detailed balance with unit sticking on r²SCAN+rVV10//rev-vdW-DF2 run on SiHF3 adsorbate on NiSi2(111), Si-terminated (remark: the same calculation in rev-vdW-DF2 missed its lab check on binding energies) finished: common logarithm of the desorption rate coefficient k_des in s⁻¹ at 200 °C = 13.2, common logarithm of the desorption rate coefficient k_des in s⁻¹ at 300 °C = 13.4, common logarithm of the desorption rate coefficient k_des in s⁻¹ at 400 °C = 13.5
detailed balance with unit sticking on RPBE//rev-vdW-DF2 run on C2H4 surface species on an WSi2(112) slab (tetragonal, Si-terminated) (remark: the same calculation in rev-vdW-DF2 missed its lab check on binding energies) finished: common logarithm of the desorption rate coefficient k_des in s⁻¹ at 200 °C = 9.5, common logarithm of the desorption rate coefficient k_des in s⁻¹ at 300 °C = 10.8, common logarithm of the desorption rate coefficient k_des in s⁻¹ at 400 °C = 11.7